Simulation summary

With LAK ΔSCF on r2SCAN geometries, we obtain for a Ga atom (with a share of the trapped electrons; neighbours O at 1.86, 1.89 and 1.95 Å; nearest metal Ga at 2.58 Å; 1.44 Å from the defect) at an O vacancy with one H 2.1 Å away (charge -1; as H on metal; the missing O was bonded to 2 Ga and 1 Zn; the metals nearest to the vacant site are Ga at 1.4 Å, Ga at 1.4 Å, Zn at 1.9 Å, Ga at 3.8 Å and In at 3.8 Å) in amorphous InGaZnO4 of low density (5.24 g/cm³) (remark: not checked against measurements; a learned potential made the glass; metals trap two of the electrons, and in HSE06 such forms are almost never as stable as charge +1; without the cell's charged background, about 0.2 eV higher per unit of positive charge) a Ga 2p XPS binding energy shift vs. the mean over Ga atoms in the defect-free film of -0.41 eV.

With r2SCAN ΔSCF on HSE06 geometries, we obtain for a Ga atom (bonded to 1 O at 1.93 Å and 3 N at 1.94 to 1.95 Å; bonded to the added O; 1.6 Å into the Al0.25Ga0.75N from the interface at the N face (000-1) of Al0.25Ga0.75N) at an N dangling bond (backed by three Ga) with O in place of the N (charge 0; 1.2 Å into the Al0.25Ga0.75N from the interface at the N face (000-1) of Al0.25Ga0.75N) in a stack of Al2O3/Al0.25Ga0.75N(0001) stack (remark: atoms' shifts narrowly missed their lab check; one small model of the interface; the glass has partly ordered) a Ga 2p binding energy shift referenced to the average in the interior of defect-free Al0.25Ga0.75N of 0.34 eV.

With HSE06 ΔSCF on r2SCAN geometries, we obtain for a Ga atom (neighbours O at 1.95, 1.96, 1.97, 2.11 and 2.13 Å; H at 1.61 Å; nearest metal Zn at 2.77 Å; 1.61 Å from the defect) at interstitial H (charge -1; as H on metal; nearest metals Ga at 1.6 Å, In at 2.6 Å, Ga at 2.7 Å, Zn at 2.7 Å and Ga at 2.8 Å) in amorphous InGaZnO_x (In/Ga/Zn molar ratio 2/1/1) (remark: not checked against measurements; a learned potential made the glass; usually not the lowest form at this charge; without the cell's charged background, about 0.2 eV higher per unit of positive charge) a Ga 2p XPS binding energy shift vs. the mean over Ga atoms in the defect-free film of -0.88 eV.

With PBEsol ΔSCF on r2SCAN geometries, we obtain for Hf at the Al position neighboring Ga at the Al position in α-alumina (R-3c, #167) (charge -1, atom: Ga with 3 O at 1.93 Å, part of the defect) (remark: such values missed their lab check, which had only other elements) a Ga 2p XPS chemical shift vs. Ga on the Al site (q = 0) of -2.05 eV.

Calculations on a metal with a share of the trapped electrons at an O vacancy (charge 0) in amorphous Ga-Zn-O with Ga:Zn = 1:1 with LAK ΔSCF on r2SCAN geometries (remark: not checked against measurements; a learned potential made the glass; some sites include a lasting rearrangement of the glass) yield a site-averaged Ga 2p CLS (38 Ga sites, site BE minus mean Ga BE in the defect-free film) of -0.31 eV, a minimum Ga 2p core-level shift (CLS) across 38 Ga sites, referenced to the mean Ga binding energy in the defect-free film of -1.00 eV, a highest Ga 2p core-level shift among 38 Ga sites, relative to the mean Ga 2p binding energy of the defect-free film of 0.18 eV, a 1-sigma scatter of the Ga 2p core-electron binding energy shift (ΔCEBE) across 38 sites where the atom concerned is gallium of 0.27 eV, a site-averaged Zn 2p CLS (21 Zn sites, site BE minus mean Zn BE in the defect-free film) of 0.13 eV and a minimum Zn 2p core-level shift (CLS) across 21 Zn sites, referenced to the mean Zn binding energy in the defect-free film of -0.42 eV.

With r2SCAN ΔSCF, we obtain for a Ga atom (with a share of the trapped electrons; neighbours O at 1.85, 1.88 and 1.90 Å; nearest metal Ga at 2.45 Å; 1.61 Å from the defect) at an O vacancy (charge 0; the missing O was bonded to 2 Ga and 1 Zn; nearest metals Ga at 1.6 Å, Ga at 1.6 Å, Zn at 2.3 Å, Ga at 2.9 Å and Ga at 3.2 Å) in amorphous Ga-Zn-O with Ga:Zn = 5:1 (remark: not checked against measurements; a learned potential made the glass) a Ga 2p XPS binding energy shift vs. the mean over Ga atoms in the defect-free film of -0.54 eV.

With r2SCAN ΔSCF on HSE06 geometries, we obtain for a Ga atom (bonded to 3 N at 1.97 to 2.08 Å and 1 Ga at 2.67 Å; 1.8 Å from the defect's centre; 3.5 Å into the GaN from the interface at the Ga face (0001) of GaN) at an N vacancy (charge -1; 4.2 Å into the GaN from the interface at the Ga face (0001) of GaN) in a stack of pseudomorphic Al0.25Ga0.75N/GaN(0001) (remark: atoms' shifts narrowly missed their lab check; one small model of the interface; the alloy is an ordered stand-in) a Ga 2p CLS vs. the same atom with the defect absent of -0.85 eV.

With HSE06 ΔSCF on r2SCAN geometries, we obtain for a Ga atom (with a share of the trapped electrons; neighbours O at 1.87, 1.89 and 1.91 Å; nearest metal In at 2.62 Å; 1.72 Å from the defect) at an O vacancy holding one H (charge -1; as H on metal; the missing O was bonded to 1 In and 2 Ga; nearest metals Ga at 1.7 Å, In at 1.8 Å, Ga at 2.1 Å, Ga at 3.0 Å and Ga at 3.5 Å) in amorphous InGaZnO_x (In/Ga/Zn molar ratio 2/3/1) (remark: not checked against measurements; a learned potential made the glass; the structure isn't a minimum in HSE06; metals trap two of the electrons, and in HSE06 such forms are almost never as stable as charge +1; includes a lasting rearrangement of the glass; without the cell's charged background, about 0.2 eV higher per unit of positive charge) a Ga 2p XPS binding energy shift vs. the mean over Ga atoms in the defect-free film of -0.44 eV.

With LAK ΔSCF on r2SCAN geometries, we obtain for a Ga atom (neighbours O at 1.82, 1.85, 1.85 and 1.91 Å; nearest metal Ga at 2.87 Å; 2.93 Å from the defect) at an O vacancy (charge +2; the missing O was bonded to 2 Ga; nearest metals Ga at 2.5 Å, Ga at 2.9 Å, Ga at 3.2 Å, Ga at 3.4 Å and Ga at 3.6 Å) in amorphous Ga2O3 (remark: not checked against measurements; a learned potential made the glass; includes a lasting rearrangement of the glass; without the cell's charged background, about 0.2 eV higher per unit of positive charge) a Ga 2p XPS binding energy shift vs. the mean over Ga atoms in the defect-free film of 0.71 eV.

Calculations on a metal with a share of the trapped electrons at interstitial H (charge -1; with two electrons trapped on metals) in amorphous In-Ga oxide (In:Ga = 1:2) with r2SCAN ΔSCF (remark: not checked against measurements; a learned potential made the glass; without the cell's charged background, about 0.2 eV higher per unit of positive charge; some sites aren't minima in HSE06; most sites include a lasting rearrangement of the glass; most sites are probably less stable than at charge +1) yield a site-averaged Ga 2p CLS (19 Ga sites, site BE minus mean Ga BE in the defect-free film) of -0.46 eV, a minimum Ga 2p core-level shift (CLS) across 19 Ga sites, referenced to the mean Ga binding energy in the defect-free film of -0.83 eV and a highest Ga 2p core-level shift among 19 Ga sites, relative to the mean Ga 2p binding energy of the defect-free film of -0.01 eV.

Calculations on a Ga atom (with a share of the trapped electrons; neighbours O at 1.84, 1.94 and 2.02 Å; nearest metal In at 2.79 Å; 4.09 Å from the defect) at an O vacancy holding one H (charge -1; as H on metal; the missing O was bonded to 1 In and 2 Ga; nearest metals Ga at 1.7 Å, In at 2.0 Å, Ga at 3.0 Å, Ga at 3.5 Å and Ga at 3.5 Å) in amorphous In-Ga-O with In:Ga = 1:1 with HSE06 ΔSCF on r2SCAN geometries (remark: not checked against measurements; a learned potential made the glass; it may ionize in a larger cell; metals trap two of the electrons, and in HSE06 such forms are almost never as stable as charge +1; includes a lasting rearrangement of the glass; without the cell's charged background, about 0.2 eV higher per unit of positive charge) yield a Ga 2p XPS binding energy shift vs. the mean over Ga atoms in the defect-free film of -0.86 eV.

With PBEsol ΔSCF on HSE06 geometries, we obtain for a Ga atom (bonded to 4 O at 1.80 to 1.89 Å; 3.4 Å from the defect's centre; 3.4 Å into the amorphous InGaZnO4 from the interface) at an O vacancy with added F (charge +1; 4.0 Å into the amorphous InGaZnO4 from the interface) in a stack of model 2 of the amorphous SiO2/amorphous InGaZnO4 heterostructure (remark: atoms' shifts narrowly missed their lab check; one small model of the interface; includes a wider rearrangement of the stack; atoms move off their sites) a Ga 2p CLS vs. the same atom with the defect absent of 0.28 eV, an initial-state contribution to the Ga 2p core-level shift relative to the same atom without the defect of 0.29 eV and a final-state (screening) contribution to the Ga 2p binding energy shift relative to the same atom in the defect-free structure of -0.01 eV.

Calculations on a Ga atom (bonded to 5 O at 1.91 to 2.01 Å; 3.7 Å from the defect's centre; 0.6 Å into the amorphous InGaZnO4 from the interface) at a Ga vacancy with added 2 H (charge -1; 2.3 Å into the amorphous InGaZnO4 from the interface) in a stack of non-crystalline Al2O3 layer over a non-crystalline InGaZnO4 underlayer with PBEsol ΔSCF on HSE06 geometries (remark: atoms' shifts narrowly missed their lab check; one small model of the interface; includes a wider rearrangement of the stack; an unsure alignment; the passivant doesn't stay bonded at the defect) yield a gallium 2p binding energy minus its average over the interior of the amorphous InGaZnO4 lacking the defect of -0.33 eV, a Ga 2p ΔBE (initial-state part, ref. mean BE inside a-InGaZnO4 without the defect) of -0.48 eV and a final-state contribution to the Ga 2p core-level shift relative to the mean line inside defect-free amorphous InGaZnO4 of 0.15 eV.

With HSE06 ΔSCF on r2SCAN geometries, we obtain for a Ga atom (neighbours O at 1.81, 1.83, 1.86 and 1.87 Å; nearest metal Ga at 3.02 Å; 2.45 Å from the defect) at interstitial H (charge +1; as a hydroxyl; nearest metals Ga at 2.4 Å, Ga at 2.5 Å, Ga at 2.6 Å, Ga at 3.0 Å and Ga at 3.4 Å) in amorphous In-Ga-O with In:Ga = 1:5 (remark: not checked against measurements; a learned potential made the glass; without the cell's charged background, about 0.2 eV higher per unit of positive charge) a Ga 2p XPS binding energy shift vs. the mean over Ga atoms in the defect-free film of 0.17 eV.

Calculations on a Ga atom (bonded to 1 H at 1.54 Å and 3 N at 1.97 to 2.01 Å; bonded to the added H; 0.7 Å into the GaN from the interface) at an N vacancy with added 2 H (charge 0; spin moment 1 μB; 0.3 Å into the amorphous SiO2 from the interface) in a stack of SiO2/GaN(1-100) stack with HSE06 ΔSCF (remark: atoms' shifts narrowly missed their lab check; one small model of the interface; the mean of any spin-split line; atoms move off their sites; a lower structure may be missing) yield a Ga 2p CLS vs. the same atom with the defect absent of -0.40 eV.

Calculations on a Ga atom (neighbours O at 1.84, 1.87, 1.87 and 1.89 Å; nearest metal Ga at 3.15 Å; 1.72 Å from the defect) at an O vacancy (charge +2; the missing O was bonded to 1 In and 2 Ga; nearest metals Ga at 1.7 Å, In at 2.4 Å, Ga at 2.9 Å, Ga at 3.0 Å and In at 3.4 Å) in amorphous InGaZnO_x (In/Ga/Zn molar ratio 3/2/1) with r2SCAN ΔSCF (remark: not checked against measurements; a learned potential made the glass; includes a lasting rearrangement of the glass; without the cell's charged background, about 0.2 eV higher per unit of positive charge) yield a Ga 2p XPS binding energy shift vs. the mean over Ga atoms in the defect-free film of 0.24 eV.

With LAK ΔSCF on r2SCAN geometries, we obtain for a Ga atom (with a share of the trapped electrons; neighbours O at 1.89, 1.89 and 1.92 Å; nearest metal Ga at 2.51 Å; 1.46 Å from the defect) at an O vacancy (charge 0; the missing O was bonded to 2 Ga and 1 Zn; nearest metals Ga at 1.5 Å, Ga at 1.6 Å, Zn at 3.3 Å, Ga at 3.3 Å and Ga at 3.5 Å) in amorphous Ga-Zn oxide (Ga:Zn = 2:1) (remark: not checked against measurements; a learned potential made the glass) a Ga 2p XPS binding energy shift vs. the mean over Ga atoms in the defect-free film of -0.67 eV.

With r2SCAN ΔSCF, we obtain for the nearest metal to an H on metal at an O vacancy holding two H (charge 0) in amorphous Ga-Zn-O with Ga:Zn = 1:5 (remark: not checked against measurements; a learned potential made the glass; most sites include a lasting rearrangement of the glass) a site-averaged Ga 2p CLS (6 Ga sites, site BE minus mean Ga BE in the defect-free film) of 0.07 eV, a minimum Ga 2p core-level shift (CLS) across 6 Ga sites, referenced to the mean Ga binding energy in the defect-free film of -0.12 eV, a highest Ga 2p core-level shift among 6 Ga sites, relative to the mean Ga 2p binding energy of the defect-free film of 0.44 eV, a 1-sigma scatter of the Ga 2p core-electron binding energy shift (ΔCEBE) across 6 sites where the atom concerned is gallium of 0.21 eV, a site-averaged Zn 2p CLS (10 Zn sites, site BE minus mean Zn BE in the defect-free film) of 0.30 eV and a minimum Zn 2p core-level shift (CLS) across 10 Zn sites, referenced to the mean Zn binding energy in the defect-free film of -0.10 eV.

Calculations on a Ga atom (bonded to 3 N at 1.88 to 1.89 Å; 2.3 Å from the defect's centre; 1.1 Å into the Al0.25Ga0.75N from the interface at the metal face (0001) of Al0.25Ga0.75N) at an N vacancy (charge +3; 1.2 Å into the amorphous Si3N4 from the interface at the metal face (0001) of Al0.25Ga0.75N) in a stack of Si3N4/Al0.25Ga0.75N (polar faces) with PBEsol ΔSCF on HSE06 geometries (remark: atoms' shifts narrowly missed their lab check; one small model of the interface) yield a Ga 2p binding energy shift referenced to the average in the interior of defect-free Al0.25Ga0.75N of 1.60 eV, an initial-state term of the Ga 2p XPS chemical shift, measured from the mean peak position within the Al0.25Ga0.75N layer of the defect-free model of 1.71 eV and a ΔE_B(Ga 2p), final-state component, referred to the average line inside the Al0.25Ga0.75N in the defect-free structure of -0.11 eV.

Calculations on a Ga atom (neighbours O at 1.88, 1.93, 1.95, 1.95 and 1.98 Å; nearest metal Zn at 2.90 Å; 2.38 Å from the defect) at interstitial H (charge +1; as a hydroxyl; nearest metals Ga at 2.4 Å, In at 2.6 Å, Ga at 2.6 Å, In at 2.9 Å and In at 2.9 Å) in amorphous InGaZnO_x (In/Ga/Zn molar ratio 3/1/1) with LAK ΔSCF on r2SCAN geometries (remark: not checked against measurements; a learned potential made the glass; without the cell's charged background, about 0.2 eV higher per unit of positive charge) yield a Ga 2p XPS binding energy shift vs. the mean over Ga atoms in the defect-free film of 0.09 eV.

Calculations on a Ga atom (neighbours O at 1.82, 1.82, 1.83 and 1.84 Å; nearest metal Ga at 2.81 Å; 2.44 Å from the defect) at interstitial H (charge +1; as a hydroxyl; nearest metals Ga at 2.4 Å, Zn at 2.6 Å, Ga at 2.7 Å, Ga at 2.9 Å and Zn at 3.0 Å) in amorphous InGaZnO_x (In/Ga/Zn molar ratio 1/3/2) with HSE06 ΔSCF on r2SCAN geometries (remark: not checked against measurements; a learned potential made the glass; without the cell's charged background, about 0.2 eV higher per unit of positive charge) yield a Ga 2p XPS binding energy shift vs. the mean over Ga atoms in the defect-free film of 0.50 eV.

Calculations on a Ga atom (bonded to 5 O at 1.95 to 2.23 Å and 1 Ga at 2.61 Å; 1.9 Å from the defect's centre; 2.1 Å into the β-Ga2O3 from the interface) at an O vacancy (charge 0; 0.8 Å into the β-Ga2O3 from the interface) in a stack of amorphous Al2O3 film on a β-Ga2O3(-201) substrate with r2SCAN ΔSCF on HSE06 geometries (remark: atoms' shifts narrowly missed their lab check; one small model of the interface; the glass has partly ordered) yield a shift in Ga 2p binding energy relative to the average Ga 2p line in pristine β-Ga2O3 of -0.31 eV.

With PBEsol ΔSCF on HSE06 geometries, we obtain for a Ga atom (bonded to 4 O at 1.91 to 2.08 Å and 1 N at 2.04 Å; bonded to the added N; 1.0 Å into the amorphous In3GaZn2O8 from the interface) at an O vacancy with added N (charge +1; 0.1 Å into the amorphous In3GaZn2O8 from the interface) in a stack of non-crystalline Al2O3 layer over a non-crystalline In3GaZn2O8 underlayer (remark: atoms' shifts narrowly missed their lab check; one small model of the interface) a Ga 2p CLS vs. the same atom with the defect absent of 0.15 eV, an initial-state contribution to the Ga 2p core-level shift relative to the same atom without the defect of 0.28 eV and a final-state (screening) contribution to the Ga 2p binding energy shift relative to the same atom in the defect-free structure of -0.13 eV.

With r2SCAN ΔSCF, we obtain for P at the Si position neighboring Ga at the Si position in 4H-silicon carbide (4H polytype, charge 0, on the Si site with 4 C at 1.89 to 1.90 Å and the Si site with 4 C at 1.88 to 1.89 Å, atom: Ga with 4 C at 1.99 to 2.03 Å, part of the defect) (remark: such values missed their lab check, which had only other elements) a Ga 2p XPS chemical shift vs. Ga on the Si site (q = -1) of 0.47 eV, an initial-state Ga 2p binding-energy shift with respect to the Ga_Si defect with charge -1 of 0.47 eV and a final-state component of the Ga 2p CLS (vs. Ga_Si with q = -1) of 0.00 eV.